When orthorhombic V₂Ru₂CoPt₃ (Fmmm, No. 69) is calculated with r²SCAN, the mean atomic volume is 13.5 Å³ per atom.